DFT results

| compound | space group | system | theory | remark | result |
|---|---|---|---|---|---|
| ZrTa2NbN4 | P-6m2 | neutral H interstitial, 32-atom cell | PBEsol | - | density of states within about 0.4 eV of the Fermi energy 0.242 states/eV per atom |
| Y₃ScAl₄ intermetallic | No. 123 | - | r2SCAN | - | density of states within about 0.4 eV of the Fermi energy 0.440 states/eV per atom |
| CoPtB2 | C2/m | - | SG4 | - | density of states within about 0.4 eV of the Fermi energy 0.403 states/eV per atom |
| NiCu₂AgAl intermetallic | No. 6 | - | MS-B86bl | - | density of states within about 0.4 eV of the Fermi energy 0.546 states/eV per atom; spin polarization near the Fermi level -24.05 %; maximum local spin moment 0.485 μ_B |
| YRh₄Ga₆ intermetallic | No. 187 | Au(Rh) (10-fold site), 1 of 12 replaced | optPBE-vdW | - | density of states within about 0.4 eV of the Fermi energy 0.422 states/eV per atom |
| VPt₄SSe₉ | No. 156 | - | r2SCAN+D3(BJ) | - | density of states within about 0.4 eV of the Fermi energy 0.287 states/eV per atom; spin polarization near the Fermi level 55.16 %; maximum local spin moment 1.646 μ_B |
| Pt₇Cu intermetallic | No. 225 | Ga(Cu), 1 of 4 replaced | LDA | - | density of states within about 0.4 eV of the Fermi energy 1.103 states/eV per atom |
| ZrNiCuZn intermetallic | No. 216 | neutral V(Cu), calculated in a cell of 32 atoms | PBEsol | - | density of states within about 0.4 eV of the Fermi energy 0.725 states/eV per atom |
| Au₅Ag₆Sn intermetallic | No. 71 | - | v2-sregTM | - | density of states within about 0.4 eV of the Fermi energy 0.285 states/eV per atom |
| Ca₄La₂As₃O₂ | No. 139 | - | MGGAC | doubtful | density of states within about 0.4 eV of the Fermi energy 0.221 states/eV per atom |
| HfNbInC | P-3m1 | neutral Nb interstitial, 32-atom cell | vdW-DF-cx | - | density of states within about 0.4 eV of the Fermi energy 0.433 states/eV per atom |
| PtCu5 | C2/m | - | PBEsol | - | density of states within about 0.4 eV of the Fermi energy 0.358 states/eV per atom |